* amorphous SiO2 with 4.1 OH per nm², reaction O-H* + Ru(tmm)(CO)3 → O-Ru(CO)3(tmm·H)* (Ru(tmm)(CO)3 = tricarbonyl(trimethylenemethane)ruthenium) at a full inhibitor layer of pivalic acid (bound by tBuCOOH + OH* → C5H9O2* + H2O; 2.8 per nm²), 1.45 nm² cell, gas at 10 Pa: transition-state theory on optB88-vdW//r2SCAN+rVV10 (remark: not checked against measurements; one patch of a glass that a learned potential made; the slab has a lower form; with estimated vibrations) log10[k(250 °C)/s⁻¹] for the adsorbed precursor state reacting -8.6